Computed values

[r2SCAN] ZrTa3C4 [Pm-3m]: ρ_calc = 12.29 g cm⁻³, energy above the convex hull of competing phases = 25 meV atom⁻¹, cohesive energy = 8.27 eV atom⁻¹, density of states at the Fermi level = 0.28 per eV per atom
[r²SCAN+rVV10] CsI3 (cesium iodide) [Pnma, #62], (001) slab: surface energy per unit area = 0.18 J m-2